Computed values

We ran TM on a (001) slab of Ge3Te4 (t ≈ 12 Å, outermost Te atoms replaced with S) and found that its workfunction is 5.1 eV. We ran HISS on the (10-10) surface of BaPd2Au in R-3m (8.0 Å film) and found that its workfunction is 3.5 eV.